A C atom (bonded to 3 H and Si; one of 3 alike) of intact adsorbed trimethyl(pyrrolidino)silane on bare TiN(100) surface (surface coverage 0.86 nm⁻²) was studied in r2SCAN ΔSCF on r2SCAN+rVV10 geometries (remark: not checked against measurements), where its initial-state part of the C 1s shift (relative to C bonded to 3 H and Si in gaseous SiMe3(NC4H8), after adding the adsorbate-free surface's work function) equals 0.88 eV.